DFT results

| Formula | Symmetry | Theory | Computed energy band gap [eV] |
|---|---|---|---|
| ZnSiN2 | P3m1, no. 156 | HSE06+D3(BJ) | 1.89 |